Formula  Symmetry  Case  Functional  Remark  Result
Rh₂Au₃Zn₄  P3̄m1, trigonal  (112̄0) slab, 8.6 Å slab  r2SCAN+SOC  doubtful: it includes the strain energy of another functional's geometry  surface formation energy 1.38 J/m²
epsilon-TiO  -  point defect Ge_Ti (6-fold site), site fraction 1/18  DFT (r2SCAN)  -  N(E) within ~0.4 eV of EF 0.176 states/eV per atom
Hf2InN  P63/mmc  neutral In interstitial, 32-atom cell  DFT-PBEsol  -  N(E) within ~0.4 eV of EF 0.352 states/eV per atom
Mg₃Zn₉Al₂  Immm, orthorhombic  (010) slab, 9.5 Å slab  DFT-PBEsol  -  work function 4.29 eV
Pb₂CdSnSe₄  R3̄m, rhombohedral  point defect Pb_Sn⁰, 32-site supercell  hybrid DFT (HSE06)  -  computed width of the largest electronic gap close to EF 0.654 eV; computed E_LUMO − E_HOMO 0.654 eV
FeMn₂S₄  Cm, monoclinic  point defect Feᵢ⁰, 28-site supercell  DFT (r2SCAN)  -  N(E) within ~0.4 eV of EF 0.446 states/eV per atom; DOS spin polarization near EF -4.70 %; net magnetic moment of the simulation cell (spin only) 4.666 Bohr magnetons; maximum site-projected spin moment 3.989 Bohr magnetons
Nb₂WReSe₈  Pmm2, orthorhombic  -  r2SCAN+D3(BJ)  -  unit-cell edge length a 3.403 Å; lattice constant b 12.75 Å; unit-cell parameter c 5.838 Å
LiAg2SbS4  I-4  -  AM05  -  computed width of the largest electronic gap close to EF 0.905 eV; computed E_LUMO − E_HOMO 0.905 eV